DFT results

When GaScSi [Cmcm] is calculated with r²SCAN, the magnitude of CQ(Ga) is 11.8 MHz, the highest ν_NQR(Ga) is 6.64 MHz, the principal component of the electric field gradient at the silicon site is -3.63 ×10²¹ V/m² and the EFG asymmetry (Si) is 0.88.

We ran r²SCAN on ZnCu2Ba [R3m] and found that its enthalpy of formation is -0.11 eV per atom.

We ran r²SCAN on TiRhGe [P-62m] and found that its imaginary part of the interband dielectric function at 3 eV is 18 and its imaginary part of the interband dielectric function at 5 eV is 9.2.

We ran r2SCAN+rVV10 on tetragonal AuCsBr3 perovskite and found that its electron effective mass m* is 0.18 mₑ.

When Li4Au5 [I4/mmm] is calculated with r²SCAN, the lightness in the CIE L*a*b* color space is 85, the CIELAB red-green coordinate a* is 0.00, the CIELAB yellow-blue coordinate b* is 9 and the chroma C* is 9.

When barium indium tantalate (Ba2InTaO6) [Fm-3m] is calculated with r²SCAN, the mean Bader charge on barium atoms is 1.59 e, the mean Bader charge on indium atoms is 1.99 e, the mean Bader charge on tantalum atoms is 2.99 e and the mean Bader charge on oxygen atoms is -1.36 e.

We ran r²SCAN on In2AgSr2 [Amm2] and found that its spectral reflectance R(λ) at 450 nm is 46 %, its spectral reflectance R(λ) at 550 nm is 44 %, its spectral reflectance R(λ) at 633 nm is 53 % and its spectral reflectance R(λ) at 650 nm is 56 %.

When NpY3K3S8 [R-3m] is calculated with r2SCAN+rVV10, the enthalpy of formation is -2.11 eV per atom.

Experiment gives PdO2 (rutile, P42/mnm) a density of 7.44 g/cm³ (powder, pycnometric). When PdO2 [R-3m] is calculated with r2SCAN+rVV10, the energy above the hull (EAH) is 68 meV/atom, the energy of cohesion is 3.82 eV per atom and the ρ is 5.90 g/cc.

When Al2Cu2Sr3 [Pbcm] is calculated with r²SCAN, the mean Bader charge on strontium atoms is 1.23 e, the mean Bader charge on copper atoms is -1.23 e and the mean Bader charge on aluminum atoms is -0.61 e.

We ran r²SCAN on BiRuSb [P21/c] and found that its Sb 5s PDOS per atom integrated over occupied states is 1.6, its Sb 5s-band center vs. VBM (occupied states) is -9.38 eV, its Sb 5p PDOS per atom integrated over occupied states is 3.2 and its Sb 5p-band center vs. VBM (occupied states) is -3.17 eV.

When Ag4ScY3 [P4/mmm] is calculated with r²SCAN, the shortest Sc–Ag bond length is 2.97 Å and the shortest Y–Ag bond length is 3.12 Å.

When Ce2CaSrAs4 [P2/m] is calculated with r2SCAN with spin–orbit coupling, the r2SCAN+SOC band gap is 0.62 eV.

When TaTe3 [P21/m] is calculated with r2SCAN+rVV10, the mean Bader charge on tantalum atoms is 1.37 e and the mean Bader charge on tellurium atoms is -0.46 e.

When Sc5Zr [Amm2] is calculated with r²SCAN, the single-crystal elastic constant C44 is 35.8 GPa, the single-crystal elastic constant C55 is 33.8 GPa and the single-crystal elastic constant C66 is 34.2 GPa.

We ran r²SCAN on V2CoSi [Ama2] and found that its single-crystal elastic constant C11 is 360 GPa, its single-crystal elastic constant C12 is 126 GPa, its single-crystal elastic constant C13 is 149 GPa, its single-crystal elastic constant C22 is 326 GPa, its single-crystal elastic constant C23 is 167 GPa and its single-crystal elastic constant C33 is 327 GPa.